{"formula": "alpha-quartz silica", "case": "Ag substitutional on Si, charge 0, spin 1/2, about C2 symmetry, nucleus: O with 2 Si at 1.61 Å, 2.57 Å from the atom with the most spin, mean of 2 alike", "xc": "DD-PBE0 on HSE06 geometries", "remark": "HSE06, which gave the structure, may spread the hole too far", "¹⁷O isotropic hyperfine coupling constant [MHz]": -11.9, "¹⁷O axial hyperfine parameter b with A∥ = a + 2b [MHz]": -3.49, "electric quadrupole interaction constant eQV_zz/h of O-17 [MHz]": -5.60, "spin-up minus spin-down electron count in the atom's Voronoi cell [electrons]": 0.018}
{"formula": "sinoite (disilicon dinitride oxide)", "case": "B substitutional on Si, charge +1, spin 1, about C1 symmetry, nucleus: O with 2 Si at 1.61 to 1.65 Å, 2.68 Å from the atom with the most spin", "xc": "hybrid DFT (HSE06)", "¹⁷O isotropic hyperfine coupling constant [MHz]": -6.15, "¹⁷O axial hyperfine parameter b with A∥ = a + 2b [MHz]": -2.23, "electric quadrupole interaction constant eQV_zz/h of O-17 [MHz]": -5.34, "η_Q": 0.19, "spin-up minus spin-down electron count in the atom's Voronoi cell [electrons]": 0.025, "local s-channel spin population (PAW-sphere projection) [electrons]": 0.002}
{"formula": "ordered Hf0.5Zr0.5O2", "sg": "Pc", "case": "Cu substitutional on Hf, polar orthorhombic phase, Hf and Zr in alternate (001) planes, charge -1, spin 1, about C1 symmetry, nucleus: O with 1 Cu at 2.09 Å, 1 Hf at 2.13 Å and 2 Zr at 2.13 to 2.25 Å, 2.09 Å from the atom with the most spin", "xc": "r2SCAN on HSE06 geometries", "remark": "in a test radical the isotropic part was over 25% off the all-electron value", "¹⁷O isotropic hyperfine coupling constant [MHz]": -25.6, "¹⁷O axial hyperfine parameter b with A∥ = a + 2b [MHz]": -12.3}
{"formula": "4H-silicon carbide", "sg": "P63mc", "case": "O interstitial, 4H polytype, charge +1, spin 1/2, about Cs symmetry, nucleus: O with 1 C at 1.39 Å and 2 Si at 1.76 Å, part of the defect, 1.39 Å from the atom with the most spin", "xc": "DD-PBE0 on HSE06 geometries", "¹⁷O isotropic hyperfine coupling constant [MHz]": -2.65, "¹⁷O axial hyperfine parameter b with A∥ = a + 2b [MHz]": -9.95, "electric quadrupole interaction constant eQV_zz/h of O-17 [MHz]": 9.90, "spin-up minus spin-down electron count in the atom's Voronoi cell [electrons]": 0.054}
{"formula": "bixbyite indium(III) oxide", "sg": "Ia-3", "case": "complex formed by an In-site vacancy and a Mg substitutional on In, charge 0, spin 1, on the In site with 6 O at a mean 2.18 Å and the In site with 6 O at a mean 2.19 Å, about C1 symmetry, nucleus: O with 3 In at 2.07 to 2.15 Å, 2.82 Å from the atom with the most spin", "xc": "r2SCAN on HSE06 geometries", "remark": "in a test radical the isotropic part was over 25% off the all-electron value", "¹⁷O isotropic hyperfine coupling constant [MHz]": -5.03, "¹⁷O axial hyperfine parameter b with A∥ = a + 2b [MHz]": -4.60}
{"formula": "beta-gallium(III) oxide", "case": "complex formed by a Ga-site vacancy and a Ge substitutional on Ga, charge 0, spin 1, on the Ga site with 4 O at a mean 1.84 Å and the Ga site with 4 O at a mean 1.84 Å, about C2h symmetry, nucleus: O with 2 Ga at 1.98 Å, with the most spin, mean of 2 alike", "xc": "hybrid DFT (HSE06)", "¹⁷O isotropic hyperfine coupling constant [MHz]": -23.3, "¹⁷O axial hyperfine parameter b with A∥ = a + 2b [MHz]": -67.9, "electric quadrupole interaction constant eQV_zz/h of O-17 [MHz]": -14.8, "η_Q": 0.30, "spin-up minus spin-down electron count in the atom's Voronoi cell [electrons]": 0.936, "local s-channel spin population (PAW-sphere projection) [electrons]": 0.013}
{"formula": "monoclinic HfO2", "sg": "P21/c", "case": "Cu on Hf's site, charge -1, spin 1, about C1 symmetry, nucleus: O with 3 Hf at 2.11 to 2.21 Å and 1 Cu at 2.31 Å, 2.31 Å from the atom with the most spin", "xc": "r2SCAN on HSE06 geometries", "remark": "the ground state is unsure; in a test radical the isotropic part was over 25% off the all-electron value", "¹⁷O isotropic hyperfine coupling constant [MHz]": -13.9, "¹⁷O axial hyperfine parameter b with A∥ = a + 2b [MHz]": -6.20}
{"formula": "m-zirconium dioxide", "case": "complex formed by an O-site vacancy and a N substitutional on O, charge 0, spin 1/2, on the O site with 4 Zr at a mean 2.21 Å and the O site with 3 Zr at a mean 2.09 Å, about C1 symmetry, nucleus: O with 3 Zr at 2.06 to 2.15 Å, 3.61 Å from the atom with the most spin", "xc": "hybrid DFT (HSE06)", "¹⁷O isotropic hyperfine coupling constant [MHz]": -8.78, "¹⁷O axial hyperfine parameter b with A∥ = a + 2b [MHz]": -2.70, "electric quadrupole interaction constant eQV_zz/h of O-17 [MHz]": 0.74, "η_Q": 0.67, "spin-up minus spin-down electron count in the atom's Voronoi cell [electrons]": 0.040, "local s-channel spin population (PAW-sphere projection) [electrons]": 0.001}
{"formula": "rutile tin dioxide", "sg": "P42/mnm", "case": "C substitutional on O, charge -1, spin 1/2, about C2v symmetry, nucleus: O with 3 Sn at 1.99 to 2.12 Å, 2.72 Å from the atom with the most spin", "xc": "hybrid DFT (HSE06)", "¹⁷O isotropic hyperfine coupling constant [MHz]": 7.30, "¹⁷O axial hyperfine parameter b with A∥ = a + 2b [MHz]": -1.38, "electric quadrupole interaction constant eQV_zz/h of O-17 [MHz]": 5.83, "η_Q": 0.19, "spin-up minus spin-down electron count in the atom's Voronoi cell [electrons]": 0.002, "local s-channel spin population (PAW-sphere projection) [electrons]": -0.001}
{"formula": "IGZO", "sg": "P2/m", "case": "complex formed by an O self-interstitial and a Sn substitutional on Ga, Ga and Zn ordered in rows, charge 0, spin 1/2, about C1 symmetry, nucleus: O with 1 Ga at 1.96 Å and 3 In at 2.14 to 2.32 Å, 2.38 Å from the atom with the most spin", "xc": "r2SCAN on HSE06 geometries", "remark": "this charge is never the stable one; in a test radical the isotropic part was over 25% off the all-electron value", "¹⁷O isotropic hyperfine coupling constant [MHz]": -35.2, "¹⁷O axial hyperfine parameter b with A∥ = a + 2b [MHz]": -17.8}
{"formula": "corundum (aluminum oxide)", "case": "Hf substitutional on Al, charge 0, spin 1/2, about C3 symmetry, nucleus: O with 3 Al at 1.84 to 2.00 Å and 1 Hf at 2.17 Å, 2.17 Å from the atom with the most spin, mean of 3 alike", "xc": "DD-PBE0 on HSE06 geometries", "¹⁷O isotropic hyperfine coupling constant [MHz]": -11.8, "¹⁷O axial hyperfine parameter b with A∥ = a + 2b [MHz]": -2.57, "electric quadrupole interaction constant eQV_zz/h of O-17 [MHz]": 2.53, "spin-up minus spin-down electron count in the atom's Voronoi cell [electrons]": 0.029}
{"formula": "wurtzite zinc oxide", "case": "complex formed by a Zn-site vacancy and a Cu substitutional on Zn, charge 0, spin 3/2, about C1 symmetry, nucleus: O with 1 Cu at 1.90 Å and 3 Zn at 2.01 to 2.02 Å, 1.9 Å from the atom with the most spin, mean of 2 alike", "xc": "r2SCAN on HSE06 geometries", "remark": "another electronic state than HSE06's; sensitive to the k-mesh; in a test radical the isotropic part was over 25% off the all-electron value", "¹⁷O isotropic hyperfine coupling constant [MHz]": -17.9, "¹⁷O axial hyperfine parameter b with A∥ = a + 2b [MHz]": -10.0}
{"formula": "A-lanthana", "case": "O-site vacancy, charge -2, spin 1, on the O site with 4 La at a mean 2.39 Å, about C3v symmetry, nucleus: O with 4 La at 2.31 to 2.44 Å, 2.42 Å from the atom with the most spin, mean of 3 alike", "xc": "PBEsol on HSE06 geometries", "¹⁷O isotropic hyperfine coupling constant [MHz]": -0.07, "¹⁷O axial hyperfine parameter b with A∥ = a + 2b [MHz]": -1.40, "electric quadrupole interaction constant eQV_zz/h of O-17 [MHz]": 1.10, "spin-up minus spin-down electron count in the atom's Voronoi cell [electrons]": 0.114}
{"formula": "anatase (titanium dioxide)", "case": "Ti-site vacancy, charge 0, spin 1, about C1 symmetry, nucleus: O with 2 Ti at 1.80 to 1.82 Å, 3.25 Å from the atom with the most spin", "xc": "hybrid DFT (HSE06)", "remark": "the state is in doubt", "¹⁷O isotropic hyperfine coupling constant [MHz]": -3.90, "¹⁷O axial hyperfine parameter b with A∥ = a + 2b [MHz]": -1.31, "electric quadrupole interaction constant eQV_zz/h of O-17 [MHz]": -0.62, "η_Q": 0.62, "spin-up minus spin-down electron count in the atom's Voronoi cell [electrons]": 0.013, "local s-channel spin population (PAW-sphere projection) [electrons]": 0.001}
{"formula": "rock-salt magnesium oxide", "case": "complex formed by the H interstitial and a Mg-site vacancy, charge +1, spin 1, about Cs symmetry, nucleus: O with 6 Mg at 2.05 to 2.14 Å, 5.9 Å from the atom with the most spin", "xc": "DD-PBE0 on HSE06 geometries", "remark": "HSE06, which gave the structure, may spread the hole too far", "¹⁷O isotropic hyperfine coupling constant [MHz]": -1.02, "¹⁷O axial hyperfine parameter b with A∥ = a + 2b [MHz]": -2.27, "electric quadrupole interaction constant eQV_zz/h of O-17 [MHz]": -0.64, "spin-up minus spin-down electron count in the atom's Voronoi cell [electrons]": 0.024}